DFT results

DD-RSH-CAM run on zinc-blende AlP (F-43m), vanadium (V, which isn't a vacancy) on Al's site finished: shortest V–P separation, defect charge 0 = 2.40 Å, magnitude of the V displacement from its lattice site for defect charge 0 = 0.05 Å, shortest V–P separation, defect charge -1 = 2.46 Å, magnitude of the V displacement from its lattice site for defect charge -1 = 0.10 Å